- cluster of 3 Ru atoms on a MoTe2 monolayer, lowest flat-lying form: r²SCAN+rVV10 (remark: the flat form isn't level) shortest Ru-Ru bond length in the cluster 2.32 angstrom, shortest distance to a surface Te atom 2.50 angstrom, cluster net charge from Bader analysis -0.19 e, Hirshfeld-partitioned net spin moment on the supported cluster 3.8 μB, E_adh (vs. isolated cluster at its as-adsorbed geometry, positive if bound) 4.74 eV